crystal	system	theory	remark	thermochemical onset at 0 K [eV]
gas-phase dissociative ionization e⁻ + Mn(EtCp)2 → Mn(EtCp)⁺ + EtCp + 2 e⁻	-	r2SCAN-D4//ωB97X-D3(BJ)	not checked against measurements; a ground state's spin is unsure	9.61
gas-phase ion-pair formation e⁻ + WF5(SMe) → WF5⁻ + SMe⁺ + e⁻	-	PBE0-D3(BJ)//ωB97X-D3(BJ)	not checked against measurements	9.21
gas-phase dissociative ionization e⁻ + ZrCpBr3 → ZrBr3 + Cp⁺ + 2 e⁻	-	ωB97M-V//ωB97X-D3(BJ)	not checked against measurements	12.57
gas-phase dissociative ionization e⁻ + MeNH2 → CH3 + NH2⁺ + 2 e⁻	parent molecule: methylamine	r2SCAN-D4//ωB97X-D3(BJ)	-	14.31
the gas-phase dissociative electron attachment e⁻ + n-C3F7 → C2F4 + CF3⁻	parent molecule: heptafluoropropyl radical	r2SCAN-D4//ωB97X-D3(BJ)	not checked against measurements	0.28
gas-phase ion-pair dissociation e⁻ + ReF$_{4}$ → ReF$_{3}$⁺ + F⁻ + e⁻	-	r2SCAN-D4//ωB97X-D3(BJ)	not checked against measurements	10.37
gas-phase dissociative ionization e⁻ + MoO(Me-amd)2 → Mo(Me-amd)2⁺ + O + 2 e⁻	Me-amd: N,N'-dimethylacetamidinato	PBE0-D3(BJ)//ωB97X-D3(BJ)	not checked against measurements	12.12
gas-phase dissociative ionization e⁻ + α-terpinene → C7H9 (SMILES CC1=CC=[C]CC1) + iPr⁺ + 2 e⁻	parent molecule: 1-isopropyl-4-methyl-1,3-cyclohexadiene	PBE0-D3(BJ)//ωB97X-D3(BJ)	-	11.45
Pd⁺ + Br + 2e⁻ channel of gas-phase PdBr electron ionization	-	ωB97M-V//ωB97X-D3(BJ)	not checked against measurements; includes a large, rough spin-orbit shift	10.55
gas-phase ion-pair formation e⁻ + AlMe(OSiMe3) → AlMe⁺ + OSiMe3⁻ + e⁻	-	ωB97M-V//ωB97X-D3(BJ)	not checked against measurements	8.90
gas-phase electron-impact dissociative ionization e + SeHI → SeH⁺ + I + 2e	-	PBE0-D3(BJ)//ωB97X-D3(BJ)	not checked against measurements	11.57
gas-phase dissociative ionization e⁻ + InMe2(vinyl) → InMe2⁺ + C2H3 + 2 e⁻	-	PBE0-D3(BJ)//ωB97X-D3(BJ)	not checked against measurements	8.75
gas-phase electron-impact dissociative ionization e + OsO$_{2}$Cl → OsO$_{2}$⁺ + Cl + 2e	-	r2SCAN-D4//ωB97X-D3(BJ)	not checked against measurements	14.09
electron-induced loss of a singly charged chlorine cation from gas-phase LaCl$_{2}$Br leaving neutral LaClBr and 2 free electrons	-	PBE0-D3(BJ)//ωB97X-D3(BJ)	not checked against measurements	18.22
Mg(OH)⁻ formation by electron attachment to gas-phase MgF(OH) with loss of a neutral fluorine atom	-	ωB97M-V//ωB97X-D3(BJ)	not checked against measurements	4.88
gas-phase dissociative electron attachment e⁻ + VO(OiPr)2 → VO(OiPr) + OiPr⁻	-	PBE0-D3(BJ)//ωB97X-D3(BJ)	not checked against measurements	2.61
gas-phase dissociative electron attachment e⁻ + TaCl4(OSiMe3) → TaCl4 + OSiMe3⁻	-	PBE0-D3(BJ)//ωB97X-D3(BJ)	not checked against measurements	2.09
gas-phase dissociative electron attachment e⁻ + MnMe(CO) → Mn(CO)⁻ + CH3	-	r2SCAN-D4//ωB97X-D3(BJ)	not checked against measurements; a structure keeps a stray imaginary mode	1.85
electron-induced loss of a singly charged fluorine cation from gas-phase OsO$_{2}$F leaving neutral OsO$_{2}$ and 2 free electrons	-	PBE0-D3(BJ)//ωB97X-D3(BJ)	not checked against measurements	22.38
the gas-phase ion-pair formation e⁻ + RhO(OH) → RhO⁺ + OH⁻ + e⁻	-	B2GP-PLYP-D3(BJ)//ωB97X-D3(BJ)	not checked against measurements	10.00
FeBr$_{2}$⁻ formation by electron attachment to gas-phase FeOBr$_{2}$ with loss of a neutral oxygen atom	-	B2GP-PLYP-D3(BJ)//ωB97X-D3(BJ)	not checked against measurements; spin-contaminated	-0.71
gas-phase dissociative attachment (e + Au(PF$_{3}$) → PF$_{3}$ + Au⁻)	-	PBE0-D3(BJ)//ωB97X-D3(BJ)	not checked against measurements	-1.24
the gas-phase dissociative ionization e⁻ + Pt(C2H4)(CO)3 → Pt(C2H4)(CO)2 + CO⁺ + 2 e⁻	-	PBE0-D3(BJ)//ωB97X-D3(BJ)	not checked against measurements	14.26
AlH⁻ formation by electron attachment to gas-phase AlHBr with loss of a neutral bromine atom	-	CCSD(T)//ωB97X-D3(BJ)	not checked against measurements	2.70